Computed values

Formula & Case & Method & Remark & Result \\
\hline
reaction Ir(EtCp)(cod)* → Ir(cod)* + (EtCp)* on Ir(211) precovered with 7.7 CO per nm² & 1.82 nm² cell, cod: 1,5-cyclooctadiene & harmonic transition-state theory on RPBE//rev-vdW-DF2 & any barrier to entering the layer is left out; DFT didn't follow the whole path; may be too fast, as any rise to the separated fragments isn't counted & log10 of the reaction probability per collision from the gas (300 °C, if the layer doesn't block it) -25.4 \\
reaction chd* → cyclo[CH2CHCHCHCHCH]* + H* on Ru(0001) precovered with 1.3 dmpd per nm² & 1.59 nm² cell, chd: 1,3-cyclohexadiene, dmpd: 2,4-dimethylpentadienyl & harmonic transition-state theory on rev-vdW-DF2 & this method missed its lab check on clean surfaces' barriers; any barrier to entering the layer is left out; may be too fast, as any rise to the separated fragments isn't counted & log10 of the reaction probability per collision from the gas (300 °C, if the layer doesn't block it) 0.0 \\
the reaction Si2Cl6* → SiCl2SiCl3* + Cl* on Si-terminated tetragonal MoSi2(112) precovered with 2.4 (CH3)3CN per nm² & 1.65 nm² cell & harmonic transition-state theory on RPBE//rev-vdW-DF2 & the barrier may be too low, as DFT didn't follow the whole path; may be too fast, as any rise to the separated fragments isn't counted & log10 of the reaction probability per collision from the gas (300 °C, if the layer doesn't block it) -14.7 \\
the reaction HCOOH* → HCO* + OH* on Rh(111) precovered with 3.0 PF3 per nm² & 1.01 nm² cell & harmonic transition-state theory on RPBE//rev-vdW-DF2 & the barrier may be too high, as the path starts above the reactants' lowest state; any barrier to entering the layer is left out & log10 of the reaction probability per collision from the gas (300 °C, if the layer doesn't block it) -12.3 \\
reaction Mo(PhEt)2* → Mo(cyclo[C(CHCH3)CHCHCHCHCH])(PhEt)* + H* on Mo(321) precovered with 0.6 PhEt per nm² & 1.67 nm² cell, PhEt: ethylbenzene & harmonic transition-state theory on r²SCAN+rVV10//rev-vdW-DF2 & the same calculation in rev-vdW-DF2 missed its lab check on clean surfaces' barriers; any barrier to entering the layer is left out; may be too fast, as any rise to the separated fragments isn't counted & log10 of the reaction probability per collision from the gas (300 °C, if the layer doesn't block it) 0.0 \\
reaction Al(CH3)3* → Al(CH3)2* + CH3* on Al/Ni-terminated NiAl(110) precovered with 2.4 dmap per nm² & 1.64 nm² cell, dmap: 1-dimethylamino-2-propoxide & harmonic transition-state theory on r²SCAN+rVV10//rev-vdW-DF2 & the same calculation in rev-vdW-DF2 missed its lab check on clean surfaces' barriers; the layer has a lower arrangement that the search missed; the saddle has no imaginary mode on a rigid slab; any barrier to entering the layer is left out & log10 of the reaction probability per collision from the gas (300 °C, if the layer doesn't block it) -4.2 \\
dissociation of adsorbed SiH$_{3}$Cl into SiH$_{3}$* and Cl* on Si-terminated TaSi$_{2}$(10$\bar{1}$2) bearing 7.9 CH$_{3}$ per nm² & lateral cell area: 1.53 nm² & harmonic transition-state theory on r²SCAN+rVV10//rev-vdW-DF2 & the same calculation in rev-vdW-DF2 missed its lab check on clean surfaces' barriers; the layer has a lower arrangement that the search missed; the barrier may be far too high, as the path may not begin at the reactant's lowest pose; the saddle has no imaginary mode on a rigid slab; the surface itself rearranges; further bonds break past the saddle & log10 of the reaction probability per collision from the gas (300 °C, if the layer doesn't block it) -10.4 \\
Ni(CO)$_{4}$* → Ni(CO)$_{3}$* + CO* on the Ni/Si-terminated NiSi(111) surface with 7.8 preadsorbed Ni atoms/nm² & lateral cell area: 1.16 nm² & harmonic transition-state theory on rev-vdW-DF2 & this method missed its lab check on clean surfaces' barriers; the saddle is mainly another motion than the bond's breaking; may be too fast, as any rise to the separated fragments isn't counted & log10 of the reaction probability per collision from the gas (300 °C) 0.0 \\
decomposition of SiCl$_{4}$* to SiCl$_{3}$* + Cl* over Co/Si-terminated CoSi(100) in the presence of coadsorbed CO (3.4 nm⁻²) & lateral cell area: 1.17 nm² & harmonic transition-state theory on RPBE//rev-vdW-DF2 & any barrier to entering the layer is left out; DFT didn't follow the whole path; may be too fast, as any rise to the separated fragments isn't counted & log10 of the reaction probability per collision from the gas (300 °C, if the layer doesn't block it) -12.2 \\
reaction SiHCl3* → SiHCl2* + Cl* on Si-terminated MnP-type RhSi(011) (axes b < a < c) precovered with 7.6 Cl per nm² & lateral cell area: 1.58 nm² & harmonic transition-state theory on RPBE//rev-vdW-DF2 & the layer rearranges into a higher form than its reference, and a lower one may exist; may be too fast, as any rise to the separated fragments isn't counted & log10 of the reaction probability per collision from the gas (300 °C, if the layer doesn't block it) -35.9 \\
the reaction MoF6* → MoF5* + F* on Si-terminated Mo3Si(110) precovered with 3.0 N(CH3)2 per nm² & 1.35 nm² cell & harmonic transition-state theory on r²SCAN+rVV10//rev-vdW-DF2 & the same calculation in rev-vdW-DF2 missed its lab check on clean surfaces' barriers; the layer rearranges into a higher form than its reference, and a lower one may exist; any barrier to entering the layer is left out; may be too fast, as any rise to the separated fragments isn't counted & log10 of the reaction probability per collision from the gas (300 °C, if the layer doesn't block it) 0.0 \\
Cu(dmap)2* → Cu(CH$_{3}$N(CH$_{3}$)CH$_{2}$CH(CH$_{2}$)O)(dmap)* + H* on the Al-terminated θ-CuAl$_{2}$(001) slab precovered with 5.5 adsorbed C$_{2}$H$_{5}$ per nm² & 1.83 nm² cell, dmap: 1-dimethylamino-2-propoxide & harmonic transition-state theory on r²SCAN+rVV10//rev-vdW-DF2 & the same calculation in rev-vdW-DF2 missed its lab check on clean surfaces' barriers; the surface itself rearranges; the layer rearranges into a higher form than its reference, and a lower one may exist; may be too fast, as any rise to the separated fragments isn't counted & log10 of the reaction probability per collision from the gas (300 °C, if the layer doesn't block it) -10.8 \\
the reaction Al(CH3)2Cl* → Al(CH3)Cl* + CH3* on Al-terminated Al3Ti(110) precovered with 3.6 CH3CH(CH3)O per nm² & 1.4 nm² cell & harmonic transition-state theory on r²SCAN+rVV10//rev-vdW-DF2 & the same calculation in rev-vdW-DF2 missed its lab check on clean surfaces' barriers; the layer rearranges into a higher form than its reference, and a lower one may exist; no saddle, and the path may rise further; may be too fast, as any rise to the separated fragments isn't counted & log10 of the reaction probability per collision from the gas (300 °C, if the layer doesn't block it) -1.1 \\
elementary step WBr5* → WBr4* + Br* on the Si termination of tetragonal WSi2(112) at 7.2 nm⁻² H precoverage & 1.24 nm² surface supercell & harmonic transition-state theory on r²SCAN+rVV10//rev-vdW-DF2 & the same calculation in rev-vdW-DF2 missed its lab check on clean surfaces' barriers; the layer rearranges into a higher form than its reference, and a lower one may exist; any barrier to entering the layer is left out; may be too fast, as any rise to the separated fragments isn't counted & log10 of the reaction probability per collision from the gas (300 °C, if the layer doesn't block it) 0.0 \\
the reaction Pt(MeCp)(CH3)3* → Pt(cyclo[C(CH2)CHCHCHCH])(CH3)3* + H* on Pt(111) & - & harmonic transition-state theory on RPBE//rev-vdW-DF2 & - & log10 of the reaction probability per collision from the gas (300 °C) -15.4 \\